compound & space group & case & functional & remark & result & expt. \\
\hline
Mo$_{3}$Ta$_{4}$W$_{2}$ & #164 & Hf$_{Ta}$ (next to 7 Mo, 4 Ta and 3 W), 25% Hf-doped & PBEsol & - & average DOS within approximately ±0.4 eV of the Fermi level 0.776 states/eV per atom & - \\
Se$_{2}$Ti (001) surface & #227 & 5.0-Å-thick slab & PET-MAD-S 1.6+D3(BJ) (machine-learned potential) & - & E$_{surf}$ 0.60 J m⁻² & - \\
Al$_{2}$Os & #139 & - & SevenNet-0 (machine-learned potential) & - & average volume per atom 14.2 Å3/atom & - \\
FeLaO$_{6}$SnSr & #7 & Sb$_{Sn}$, 1 out of 4 & r2SCAN & not the ground state & ΔE$_{sub}$ 1.04 eV & - \\
AlAu$_{3}$Mn$_{2}$ & #99 & V$_{Al}$ (q = 0), pure-element reservoirs, 24-atom supercell & HSE06 & doubtful: it includes the strain energy of another functional's geometry & E$_{form}$ 0.74 eV & - \\
NbW2 & P-3m1 & (10-10) surface, 11.7 Å film & r2SCAN & - & mean distance to the closest neighbouring atom 2.655 Å; vertical distance between the film's topmost and bottommost nuclei 10.09 Å; shortest interatomic distance 2.551 Å & - \\
zincblende BeSe & - & Rh$_{Be}$, 1 out of 27 & HISS & - & theoretical occupied-unoccupied gap 2.063 eV; net spin magnetic moment per cell 3 Bohr magnetons; maximum local spin moment 1.855 Bohr magnetons & - \\
HfO$_{4}$Sn & #13 & - & SevenNet-0 (machine-learned potential) & - & E$_{f}$ -2.62 eV/atom & - \\
Cu$_{2}$Si$_{2}$Yb & - & (100)-oriented slab, around 8 Å in thickness & PBEsol & doubtful & average DOS within approximately ±0.2 eV of the Fermi level 1.193 states/eV per atom & - \\
Cs2Rb2RhO4 & Cm & - & MACE-MPA-0 (machine-learned potential) & - & E$_{f}$ -1.20 eV/atom & - \\
Cr$_{5}$V$_{3}$ & #65 & Vac$_{Cr}$ (q = 0) (site 3 of 3), supercell of 32 atoms, under vanadium-rich conditions & N12 & doubtful: it includes the strain energy of another functional's geometry & E$_{form}$ 2.97 eV & - \\
BaCd$_{2}$Cs$_{2}$Se$_{4}$ (010) surface & #12 & 6.7-Å-thick slab & HISS+SOC & - & theoretical band gap 1.45 eV & - \\
PPd$_{6}$Sb$_{2}$ & #157 & - & r2SCAN & - & a 6.910 Å; cell length c 3.605 Å & - \\
Ba$_{2}$O$_{6}$RuSc & #225 & Rb$_{Ba}$, 1 out of 6 & HSE06 & not the ground state & average DOS within approximately ±0.4 eV of the Fermi level 0.094 states/eV per atom; spin polarization around the Fermi energy 98.32 %; net spin magnetic moment per cell 8 Bohr magnetons; maximum local spin moment 1.796 Bohr magnetons & - \\
Co$_{8}$Pt$_{3}$ & #12 & - & PET-OMat-S (machine-learned potential) & without LO-TO splitting & highest Γ-point phonon frequency 232 1/cm & - \\
Ni$_{3}$Pd (110) surface & #123 & 5.5-Å-thick slab & PBEsol+DMFT & - & theoretical band gap 0.00 eV & - \\
RuNiCu8Al2 & P3m1 & neutral Al vacancy (next to 8 Cu), 36-atom cell, from the pure elements & HSE06 & doubtful: it includes the strain energy of another functional's geometry & E$_{form}$ 1.31 eV & - \\
I$_{6}$MnSbTl (11$\bar{2}$0) surface & #149 & 7.5-Å-thick slab & HISS & - & theoretical band gap 3.43 eV & - \\
C$_{3}$NbTi$_{2}$ & #164 & - & HSE12 & - & theoretical band gap 0.00 eV & - \\
LaAg2Zn & R-3m & (11-20) surface, 11.4 Å film & HSEsol+SOC & - & work function φ 3.62 eV & - \\
ordered Hf$_{0.2}$Zr$_{0.8}$N & #139 & - & PET-OMat-S (machine-learned potential) & - & bulk modulus B$_{0}$ 240 GPa & - \\
Pt$_{2}$Te$_{3}$ & #12 & Zn$_{Pt}$ (next to 6 Te), 1 out of 12 & HSE06 & - & average DOS within approximately ±0.4 eV of the Fermi level 0.306 states/eV per atom & - \\
α-PbO2-type GeO$_{2}$ & - & - & HSE06 & - & theoretical largest energy gap near the Fermi level 3.989 eV; theoretical occupied-unoccupied gap 3.989 eV & GeO2 (rutile, P42/mnm): optical gap = 5.35 eV (direct-allowed transition) \\
Ca$_{3}$In$_{4}$Ni$_{4}$ & - & (001)-oriented slab, slab thickness of about 8 Å, indexed in the ordered cell, In atoms nearest the surface replaced with Tl & SG4 & - & average DOS within approximately ±0.2 eV of the Fermi level 0.761 states/eV per atom & - \\